Simulation summary

When a C atom (in C5H5; bonded to H and 2 C, and to Rh of the surface; one of 5 alike) of reacted RuCp2 (split into C5H5Ru (on Rh) and C5H5 (on Rh)) on uncovered (111) face of rhodium (coverage 1.01 × 10¹⁴ cm⁻²) is calculated with r²SCAN on r²SCAN+rVV10 geometries (remark: other products may be lower), the ground-state Bader charge of C is -0.10 e, the QTAIM charge of C in the presence of the core hole, including the hole's charge is -1.17 e, the adsorbate Bader electron gain in the core-hole state (overstates charge transfer) is 0.87 and the range of initial-state C 1s core-level shifts among like atoms (max − min) is 0.33 eV.
When a C atom (in C2H5; bonded to 2 H and C, and to Si of the surface) of reacted ZnEt2 (split into C2H5Zn (on Ge and O) and C2H5 (on Si)) on dimer-reconstructed Si0.5Ge0.5(100) bearing OH on Si and H on Ge in all dimers, in an alternating left-right pattern along the row (coverage 0.82 × 10¹⁴ cm⁻²) is calculated with r²SCAN on r²SCAN+rVV10 geometries (remark: one random arrangement of the alloy; other products may be lower), the ground-state Bader charge of C is -0.66 e, the QTAIM charge of C in the presence of the core hole, including the hole's charge is -1.37 e and the adsorbate Bader electron gain in the core-hole state (overstates charge transfer) is 0.25.
We ran r²SCAN on r²SCAN+rVV10 geometries on a C atom (in a molecule with no bond to the surface; bonded to 3 H and C; one of 2 alike) of intact adsorbed Hf(MeCp)2Me(OMe) on hydroxylated (0001) surface of α-Al2O3 with a bridging OH density of 15.3 nm⁻² (coverage 0.73 × 10¹⁴ cm⁻²) and found that its ground-state Bader charge of C is 0.03 e, its QTAIM charge of C in the presence of the core hole, including the hole's charge is -1.12 e, its adsorbate Bader electron gain in the core-hole state (overstates charge transfer) is 0.05 and its range of initial-state C 1s core-level shifts among like atoms (max − min) is 0.22 eV.
When a C atom (in CH3; bonded to 3 H, and to Si of the surface) of reacted AlMe2Cl (split into CH3AlCl2 (with Cl from the slab, on Cl) and CH3 (on Si)) on α-cristobalite SiO2(101) with 4.9 Cl per nm² (coverage 0.61 per nm²) is calculated with r²SCAN on r²SCAN+rVV10 geometries (remark: other products may be lower), the ground-state Bader charge of C is -0.79 e, the QTAIM charge of C in the presence of the core hole, including the hole's charge is -1.45 e and the adsorbate Bader electron gain in the core-hole state (overstates charge transfer) is 0.22.
We ran r²SCAN on r²SCAN+rVV10 geometries on a C atom (bonded to 3 H and C; C-C 1.55 Å) of intact adsorbed ZnEt2 on AlN(0001) slab with three F adatoms per four first-layer Al atoms (coverage 1.00 × 10¹⁴ cm⁻²) (remark: the slab has an unscreened polarization field; at best metastable, as a reacted form is lower; a bond of the surface opens) and found that its ground-state Bader charge of C is -0.16 e, its QTAIM charge of C in the presence of the core hole, including the hole's charge is -1.19 e and its adsorbate Bader electron gain in the core-hole state (overstates charge transfer) is 0.17.
When a C atom (in CH3Cd; bonded to 3 H and Cd) of reacted CdMe2 (split into CH3Cd (on Cu) and CH3 (on Cu)) on uncovered (111) face of copper (coverage 1.14 × 10¹⁴ cm⁻²) is calculated with r²SCAN on r²SCAN+rVV10 geometries (remark: other products may be lower), the ground-state Bader charge of C is -0.35 e.
We ran r²SCAN on r²SCAN+rVV10 geometries on a C atom (in C6H18N3Ti; bonded to 3 H and N; one of 6 alike) of the adsorbed product of the step Ti(NMe2)4 → Ti(NMe2)3* + NMe2* on uncovered (0001) face of cobalt (coverage 1.19 × 10¹⁴ cm⁻²) (remark: the product may have lower forms) and found that its ground-state Bader charge of C is 0.38 e and its range of initial-state C 1s core-level shifts among like atoms (max − min) is 0.40 eV.
When a C atom (in CH3; bonded to 3 H, and to 3 W of the surface) of the adsorbed product of the step GaMe3 → GaMe2* + Me* on uncovered (110) face of tungsten (coverage 0.88 × 10¹⁴ cm⁻²) is calculated with r²SCAN on r²SCAN+rVV10 geometries (remark: the product may have lower forms), the ground-state Bader charge of C is -0.66 e, the QTAIM charge of C in the presence of the core hole, including the hole's charge is -1.30 e and the adsorbate Bader electron gain in the core-hole state (overstates charge transfer) is 0.65.
We ran r²SCAN on r²SCAN+rVV10 geometries on a C atom (in CH4GaO; bonded to 3 H and Ga) of the adsorbed product of the step O-GaMe2* + H2O → O-GaMe(OH)* + CH4 (earlier: GaMe3 binds at O-H and loses Me as CH4) on (111) facet of In2O3 in the bixbyite structure, hydroxylated to 3.4 bridging OH per nm² (coverage 0.56 × 10¹⁴ cm⁻²) (remark: the product may have lower forms) and found that its ground-state Bader charge of C is -0.41 e, its QTAIM charge of C in the presence of the core hole, including the hole's charge is -1.22 e and its adsorbate Bader electron gain in the core-hole state (overstates charge transfer) is 0.17.
We ran r²SCAN on r²SCAN+rVV10 geometries on a C atom (in C2H3O2; bonded to 2 O and C, and to C of the surface) of reacted acetic acid (split into C2H3O2 (on C) and H (on C)) on clean diamond(100) in the symmetric-dimer (2×1) structure (coverage 0.99 × 10¹⁴ cm⁻²) (remark: other products may be lower) and found that its ground-state Bader charge of C is 0.86 e, its QTAIM charge of C in the presence of the core hole, including the hole's charge is -0.13 e and its adsorbate Bader electron gain in the core-hole state (overstates charge transfer) is 0.71.
We ran r²SCAN on r²SCAN+rVV10 geometries on a C atom (in C2H5; bonded to 3 H and C; one of 2 alike) of reacted GaEt3 (split into C2H5Ga (on Pt) and 2 × C2H5 (on Pt)) on uncovered (111) face of platinum (coverage 0.94 × 10¹⁴ cm⁻²) (remark: other products may be lower) and found that its ground-state Bader charge of C is -0.01 e, its QTAIM charge of C in the presence of the core hole, including the hole's charge is -1.12 e and its adsorbate Bader electron gain in the core-hole state (overstates charge transfer) is 0.55.
We ran r²SCAN on r²SCAN+rVV10 geometries on a C atom (bonded to 2 H, O and C; C-O 1.45 Å, C-C 1.51 Å; one of 2 alike) of intact adsorbed Si(OEt)4 on clean (0001) surface of β-Si3N4 (coverage 0.67 × 10¹⁴ cm⁻²) (remark: the surface is metastable, as it has a lower form; partly dissociated, with a bond stretched by over 18%) and found that its ground-state Bader charge of C is 0.43 e, its QTAIM charge of C in the presence of the core hole, including the hole's charge is -0.59 e, its adsorbate Bader electron gain in the core-hole state (overstates charge transfer) is 0.15 and its range of initial-state C 1s core-level shifts among like atoms (max − min) is 0.13 eV.
When a C atom (bonded to 3 H and N; one of 8 alike) of intact adsorbed Zr(NMe2)4 on clean NiSi(010) surface (indexed in Pnma with b as the shortest axis) (coverage 0.44 × 10¹⁴ cm⁻²) is calculated with r²SCAN on r²SCAN+rVV10 geometries (remark: the thin slab distorts; the surface is metastable, as it has a lower form; partly dissociated, with a bond stretched by over 18%), the ground-state Bader charge of C is 0.35 e and the range of initial-state C 1s core-level shifts among like atoms (max − min) is 0.44 eV.
When a C atom (in C5H5Mg; bonded to H, 2 C and Mg; one of 5 alike) of the adsorbed product of the step O-H* + MgCp2 → O-Mg(C5H5)* + CpH on surface-hydroxylated anatase TiO2(001) (4.7 OH_t/nm²) (coverage 0.78 × 10¹⁴ cm⁻²) is calculated with r²SCAN on r²SCAN+rVV10 geometries (remark: the real surface's full reconstruction is left out; the product may have lower forms), the ground-state Bader charge of C is -0.17 e, the QTAIM charge of C in the presence of the core hole, including the hole's charge is -1.30 e, the adsorbate Bader electron gain in the core-hole state (overstates charge transfer) is 0.09 and the range of initial-state C 1s core-level shifts among like atoms (max − min) is 0.09 eV.
When a C atom (in C5H12AlO; bonded to H, O and 2 C) of reacted AlMe2(OiPr) (split into C5H12AlO (on Ta) and H (on Ta)) on uncovered (110) face of tantalum (coverage 0.81 × 10¹⁴ cm⁻²) is calculated with r²SCAN on r²SCAN+rVV10 geometries (remark: other products may be lower), the ground-state Bader charge of C is 0.44 e, the QTAIM charge of C in the presence of the core hole, including the hole's charge is -0.64 e and the adsorbate Bader electron gain in the core-hole state (overstates charge transfer) is 0.61.
We ran r²SCAN on r²SCAN+rVV10 geometries on a C atom (in C9H21O3Ti; bonded to H, O and 2 C; one of 3 alike) of reacted Ti(OiPr)4 (split into C9H21O3Ti (on O and Zr) and C3H7O (on Zr)) on pristine (-111) facet of m-ZrO2 (coverage 0.56 × 10¹⁴ cm⁻²) (remark: other products may be lower) and found that its ground-state Bader charge of C is 0.50 e, its QTAIM charge of C in the presence of the core hole, including the hole's charge is -0.57 e, its adsorbate Bader electron gain in the core-hole state (overstates charge transfer) is 0.19 and its range of initial-state C 1s core-level shifts among like atoms (max − min) is 0.10 eV.
When a vacancy–S defect pair (V_C–S_C) in 4H-SiC (4H polytype, charge +2, on the C site with 4 Si at 1.89 Å and the C site with 4 Si at 1.88 to 1.90 Å, atom: C with 4 Si at 1.88 to 1.94 Å, 3.0 Å from the defect) is calculated with r²SCAN, the ground-state Bader charge of C is -2.65 e and the C Bader charge variation ΔQ with respect to the perfect lattice is 0.08 e.
When a C atom (bonded to 3 H and N; one of 4 alike) of intact adsorbed SiMe2(NMe2)2 on clean Cu2O(111) surface (coverage 0.81 × 10¹⁴ cm⁻²) is calculated with r²SCAN on r²SCAN+rVV10 geometries (remark: another termination may be more stable; the surface is metastable, as it has a lower form), the ground-state Bader charge of C is 0.36 e, the QTAIM charge of C in the presence of the core hole, including the hole's charge is -0.76 e, the adsorbate Bader electron gain in the core-hole state (overstates charge transfer) is 0.14 and the range of initial-state C 1s core-level shifts among like atoms (max − min) is 0.29 eV.
We ran r²SCAN on r²SCAN+rVV10 geometries on a C atom (bonded to 2 H, C and Al; one of 3 alike) of intact adsorbed AlEt3 on clean MgO(100) surface (coverage 0.71 × 10¹⁴ cm⁻²) and found that its ground-state Bader charge of C is -0.65 e, its QTAIM charge of C in the presence of the core hole, including the hole's charge is -1.29 e, its adsorbate Bader electron gain in the core-hole state (overstates charge transfer) is 0.11 and its range of initial-state C 1s core-level shifts among like atoms (max − min) is 0.06 eV.
We ran r²SCAN on r²SCAN+rVV10 geometries on a C atom (in C9H21O3Ti; bonded to 3 H and C; one of 6 alike) of the adsorbed product of the step O-H* + Ti(OiPr)4 → O-Ti(OiPr)3* + iPrOH on hydroxylated monoclinic HfO2(-111) slab carrying 2.3 terminal OH groups, 2.3 bridging OH groups and 2.3 H2O molecules per square nanometer of surface (coverage 0.76 × 10¹⁴ cm⁻²) (remark: the product may have lower forms) and found that its ground-state Bader charge of C is 0.05 e, its QTAIM charge of C in the presence of the core hole, including the hole's charge is -1.09 e, its adsorbate Bader electron gain in the core-hole state (overstates charge transfer) is 0.13 and its range of initial-state C 1s core-level shifts among like atoms (max − min) is 0.30 eV.
When a C atom (in C8H24N4Ta; bonded to 3 H and N; one of 8 alike) of the adsorbed product of the step O-H* + Ta(NMe2)5 → O-Ta(NMe2)4* + HNMe2 on Ge(100)-(2×1), with one OH and one H on each dimer, and every OH on the same side of the row (coverage 0.78 per nm²) is calculated with r²SCAN on r²SCAN+rVV10 geometries (remark: the product may have lower forms), the ground-state Bader charge of C is 0.41 e, the QTAIM charge of C in the presence of the core hole, including the hole's charge is -0.74 e, the adsorbate Bader electron gain in the core-hole state (overstates charge transfer) is 0.12 and the range of initial-state C 1s core-level shifts among like atoms (max − min) is 0.52 eV.
When a C atom (in C8H20N2Si; bonded to 3 C and N; C-C 1.52 to 1.53 Å, C-N 1.52 Å) of reacted SiH2(NHtBu)2 (split into C8H20N2Si (on O and Ru) and 2 × H (on Ru)) on Ru(0001)-p(2×2)-O (θ = 1/4, hcp sites) (coverage 0.57 × 10¹⁴ cm⁻²) is calculated with r²SCAN on r²SCAN+rVV10 geometries (remark: other products may be lower), the ground-state Bader charge of C is 0.34 e, the QTAIM charge of C in the presence of the core hole, including the hole's charge is -0.72 e and the adsorbate Bader electron gain in the core-hole state (overstates charge transfer) is 0.48.
We ran r²SCAN on r²SCAN+rVV10 geometries on a C atom (in C2H6N; bonded to 3 H and N; one of 2 alike) of reacted W(NtBu)2(NMe2)2 (split into C10H24N3W (on Mo) and C2H6N (on Mo)) on uncovered (110) face of molybdenum (coverage 0.65 × 10¹⁴ cm⁻²) (remark: other products may be lower) and found that its ground-state Bader charge of C is 0.38 e, its QTAIM charge of C in the presence of the core hole, including the hole's charge is -0.77 e, its adsorbate Bader electron gain in the core-hole state (overstates charge transfer) is 0.58 and its range of initial-state C 1s core-level shifts among like atoms (max − min) is 0.06 eV.
When a C atom (bonded to O and 2 C; one of 3 alike) of intact adsorbed Ir(acac)3 on uncovered (111) face of iridium (coverage 0.63 × 10¹⁴ cm⁻²) is calculated with r²SCAN on r²SCAN+rVV10 geometries (remark: a charge-transfer final state, so the main line may lie higher), the QTAIM charge of C in the presence of the core hole, including the hole's charge is -0.47 e and the adsorbate Bader electron gain in the core-hole state (overstates charge transfer) is 0.93.
We ran r²SCAN on r²SCAN+rVV10 geometries on a C atom (in C5H7O2; bonded to 3 H and C; one of 2 alike) of reacted acetylacetone (enol) (split into C5H7O2 (on Zn) and H (on O)) on hydroxylated w-ZnO(10-10), 3.0 OH_t + 3.0 OH_b + 3.0 H2O per nm² (coverage 0.75 × 10¹⁴ cm⁻²) (remark: other products may be lower) and found that its ground-state Bader charge of C is 0.01 e, its QTAIM charge of C in the presence of the core hole, including the hole's charge is -1.15 e, its adsorbate Bader electron gain in the core-hole state (overstates charge transfer) is 0.11 and its range of initial-state C 1s core-level shifts among like atoms (max − min) is 0.12 eV.
We ran r²SCAN on r²SCAN+rVV10 geometries on a C atom (in CH3O; bonded to 3 H and O) of the adsorbed product of the step MeOH → OMe* + H* (MeOH dissociates at a bond to H) on clean GaAs(110) surface (coverage 0.74 × 10¹⁴ cm⁻²) (remark: the product may have lower forms) and found that its ground-state Bader charge of C is 0.57 e, its QTAIM charge of C in the presence of the core hole, including the hole's charge is -0.55 e and its adsorbate Bader electron gain in the core-hole state (overstates charge transfer) is 0.19.
When a C atom (in C12H10Co2O6; bonded to 3 H and C; one of 3 alike) of reacted dicobalt hexacarbonyl tert-butylacetylene (rearranged) on uncovered (111) face of aluminum (coverage 0.91 × 10¹⁴ cm⁻²) is calculated with r²SCAN on r²SCAN+rVV10 geometries (remark: other products may be lower), the ground-state Bader charge of C is 0.02 e and the range of initial-state C 1s core-level shifts among like atoms (max − min) is 0.08 eV.
We ran r²SCAN on carbon trapped by the oxygen vacancy in RuO2 (P42/mnm) (C coordinated by 3 Ru) (remark: run without spin, though r2SCAN would give the crystal moments) and found that its Bader charge on C is -0.47 e and its Bader atomic volume of carbon is 10.1 Å^3.
When a C atom (bonded to 3 H and Si; one of 3 alike) of intact adsorbed SiMe3(NMe2) on uncovered (111) face of palladium (coverage 0.95 × 10¹⁴ cm⁻²) is calculated with r²SCAN on r²SCAN+rVV10 geometries, the ground-state Bader charge of C is -0.79 e, the QTAIM charge of C in the presence of the core hole, including the hole's charge is -1.46 e, the adsorbate Bader electron gain in the core-hole state (overstates charge transfer) is 0.38 and the range of initial-state C 1s core-level shifts among like atoms (max − min) is 0.10 eV.
We ran r²SCAN on an excess carbon atom in a-Ti35Al15N50 (in one cell, at the most stable site, with nearby atoms Al 1.91, Ti 2.04, Ti 2.07, Ti 2.14, Ti 2.32 Å away) (remark: a most stable site has a host atom moved to another place, and a lower one may have been missed; a learned potential made the glass) and found that its Bader charge on C is -2.14 e, its C partial volume (approx.) is 7.0 Å^3, its change in the cell's magnetic moment on adding C is -0.68 μ_B and its max. host atom displacement (N moves most) is 2.35 Å.
When a C atom (bonded to 3 C and Ru; C-C 1.41 to 1.49 Å, C-Ru 2.28 Å) of intact adsorbed (2,4-dimethylpentadienyl)(ethylcyclopentadienyl)ruthenium on clean RuAl(110) surface (coverage 1.00 × 10¹⁴ cm⁻²) is calculated with r²SCAN on r²SCAN+rVV10 geometries (remark: partly dissociated, with a bond stretched by over 18%), the ground-state Bader charge of C is -0.08 e, the QTAIM charge of C in the presence of the core hole, including the hole's charge is -1.22 e and the adsorbate Bader electron gain in the core-hole state (overstates charge transfer) is 0.87.
When a C atom (in C4H10AlO; bonded to 3 H and C; one of 2 alike) of reacted AlMe2(OiPr) (split into C4H10AlClO (with Cl from the slab, with no bond to the surface) and CH3 (on Si)) on Cl-capped Si(111) with Cl bonded 1:1 to the top-layer Si atoms (coverage 0.87 × 10¹⁴ cm⁻²) is calculated with r²SCAN on r²SCAN+rVV10 geometries (remark: other products may be lower), the ground-state Bader charge of C is -0.01 e, the QTAIM charge of C in the presence of the core hole, including the hole's charge is -1.11 e, the adsorbate Bader electron gain in the core-hole state (overstates charge transfer) is 0.09 and the range of initial-state C 1s core-level shifts among like atoms (max − min) is 0.09 eV.